We ran r2SCANh on RbLiHfO3 (Cmcm, #63) and found that its formation energy is -2.79 eV/atom.
When dibismuth triselenide (C2/m, #12) is calculated with HSE06+D3, the formation energy is -0.38 eV/atom. Experimentally, Bi2Se3 (R-3m) has a formation enthalpy of -33.45 kcal/mol (298 K, thermochemical measurement).
We ran r2SCAN on LaScTeSe2 (Pnma) and found that its calculated smallest valence-to-conduction band separation at the same k-point is 1.23 eV.
When Rb3EuO3 (C2/m, #12) is calculated with r2SCAN (remark: the magnetic order is undecided), the net spin moment is 0.86 μB/atom.
When zirconium chloride (P2/c, #13) is calculated with r2SCAN+D4, the formation energy is -2.16 eV/atom. Experiment gives it a formation enthalpy of -980.52 kJ/mol (polycrystal, 298.15 K, chlorination calorimetry).
We ran r2SCAN+D4 on boron(III) bromide (P63/m, #176) and found that its formation energy is -0.57 eV/atom.
When AgRuO3 (R-3c, #167) is calculated with PBE, the net spin moment is 0.00 μB/atom.
When NiSc2TiO6 (R3, #146) is calculated with r2SCAN+U, the maximum on-site magnetic moment is 1.70 Bohr magnetons, the magnetic polarization J is 0.21 T and the energy advantage of parallel spin alignment over the best alternative arrangement is 0.0 meV per magnetic atom.
We ran r2SCAN linear response, Monte Carlo on CaFeOSe (Cmc21, #36) and found that its T_N (linear response) is 221 K.
When zirconium boride (Pm-3m, #221) is calculated with r2SCAN, the formation energy is 0.08 eV/atom. Measurements on ZrB2 (P6/mmm) find a formation enthalpy of -324 kJ/mol (298 K).
When Pb2(IO3)F3 (Aem2, #39) is calculated with HSE06, the calculated smallest valence-to-conduction band separation at the same k-point is 4.50 eV.
When half-Heusler ScPtBi is calculated with r2SCAN, the D_calc is 10.92 g cm⁻³, the signed distance to the hull of all other phases (positive above) is -176 meV atom⁻¹, the cohesive energy E_c is 5.06 eV/atom and the D(E_F) is 0.008 per eV per atom.